| Crystal | Space group | Case | Method | Result |
|---|---|---|---|---|
| Nb2CoIrNi8 | P-4m2, no. 115 | uniaxial [100] strain of -1.6% | r²SCAN | total magnetic moment per atom 0.34 μB/atom |
| ordered VS0.5Te0.75Se0.75 | Pm, no. 6 | - | rVV10 | ΔHf -0.57 eV atom⁻¹ |
| Cr2W5 | C2/m, no. 12 | -1.2% (010) biaxial strain | r²SCAN | volume per atom 14.5 Å^3/atom |
| V2IrNi2Si4 | P3m1, no. 156 | uniaxial [0001] strain of +2% | AM05+SOC | DOS within ~0.2 eV of EF 0.625 states/eV per atom; largest single-site spin moment (m_max) 0.563 Bohr magnetons; highest atom-resolved orbital moment mL in absolute value 0.017 Bohr magnetons |